Calculated properties

According to r²SCAN, a (001)-oriented film of LaIr4Ge6 (about 9 Å thick, orientation given in the ordered crystal's axes, with silicon in place of the outermost germanium) has a near-Fermi-level density of states (DOS, window half-width ≈ 0.2 eV) of 0.284 states/eV per atom. According to GW (G0W0@r²SCAN), a 2D sheet of ZrSnTe4 in Cmc21 (1L nanosheet) has a calculated energy band gap of 1.6 eV.